DFT results

Task: estimate the DFT (r2SCAN) result for TiOsGe (space group Ima2).
Answer: net magnetization 0.00 Bohr magnetons per atom

Task: estimate the DFT (r2SCAN) result for rhombohedral Zn17Y2 (space group R-3m, no. 166).
Answer: net magnetization 0.00 Bohr magnetons per atom

Q: What does DFT (r2SCAN) give for hexagonal Cd2Ag3Rb (space group P6/mmm, no. 191)?
A: The net magnetization is 0.00 Bohr magnetons per atom.

Task: estimate the r²SCAN+rVV10 result for LaIn2Bi (space group P4/mmm).
Answer: net magnetization 0.00 Bohr magnetons per atom

Task: estimate the DFT (r2SCAN) result for orthorhombic Sn2Ni (space group Pnnm, no. 58).
Answer: net magnetization 0.00 Bohr magnetons per atom

Q: What does DFT (r2SCAN) give for triclinic CrZr48Si15 (space group P1, no. 1) (remark: the magnetic order is undecided)?
A: The net magnetization is 0.00 Bohr magnetons per atom.

Task: estimate the hybrid DFT (HSE06) result for tetragonal VBO4 (space group I-4, no. 82).
Answer: net magnetization 0.00 Bohr magnetons per atom

Task: estimate the DFT (r2SCAN) result for NbCrSi (space group P-62m).
Answer: net magnetization 0.73 Bohr magnetons per atom

Q: What does r²SCANh give for monoclinic Nb8Sn7MnO28 (space group C2, no. 5) (remark: the magnetic order is undecided)?
A: The net magnetization is 0.11 Bohr magnetons per atom.

Task: estimate the DFT (r2SCAN) result for orthorhombic IrTiO4 (space group Cmmm, no. 65).
Answer: net magnetization 0.00 Bohr magnetons per atom

Task: estimate the DFT (r2SCAN) result for ErBiO3 (space group Ibca) (remark: 4f moments left out).
Answer: net magnetization 0.00 Bohr magnetons per atom

Task: estimate the DFT (r2SCAN) result for rhombohedral MnCa7Sr24O32 (space group R3m, no. 160) (remark: the magnetic order is undecided).
Answer: net magnetization 0.08 Bohr magnetons per atom